YZrCo8B2 (yttrium zirconium cobalt boride) (space group #65) by r2SCAN meta-GGA -> formation energy from the elements -0.23 eV per atom
mercury(II) sulfide (HgS) (space group #176) by r²SCAN+rVV10 -> formation energy from the elements -0.10 eV per atom; vs experimental value: HgS (α (cinnabar), P3121): formation enthalpy = -58.2 kJ/mol (298 K)
V3WCr4 intermetallic (space group #123) by r2SCAN meta-GGA -> formation energy from the elements 0.05 eV per atom
ScMgRuPd (space group P4mm) by r2SCAN meta-GGA -> formation energy from the elements -0.57 eV per atom